Simulation summary

HISS run on substitutional N on the O site near the a-SiO2/a-InGaZnO4 interface, model 2, depth in a-InGaZnO4 = 3.5 Å, relative to interface 1 (remark: one site in one model; the glass itself may hold the carrier; the defect moves or rebonds away from this site; includes a wider rearrangement of the stack; an unsure charge correction; the same calculation in HSE06 missed its lab check) finished: transition level above valence band of amorphous InGaZnO4 (+7/+5) = 0.47 eV
r2SCAN run on interstitial O near the interface of amorphous Al2O3 on amorphous InGaZnO4, 4.1 Å into the amorphous InGaZnO4 from interface 2, bonded to 1 Ga + 1 O + 1 Zn at charge 0, bonded to 1 Al + 2 In + 1 Zn at charge -2 (remark: one site in one model; a metastable level in HSE06; not converged with the cell's size; its depth differs with its charge; the same calculation in HSE06 missed its lab check) finished: transition level above valence band of amorphous InGaZnO4 (0/-1) = 0.71 eV
TASK run on near-interfacial O_i defect in an a-HfO2/a-InGaZnO4 stack, z = 4.5 Å into a-InGaZnO4 (z = 0 at interface 2), nearest bonded atoms 2 O at q = +2, 1 In and 2 Zn at q = -2 (remark: one site in one model; the glass itself may hold the carrier; the defect moves or rebonds away from this site; not converged with the cell's size; its depth differs with its charge; the same calculation in HSE06 missed its lab check) finished: transition level above valence band of amorphous InGaZnO4 (0/-2) = 0.86 eV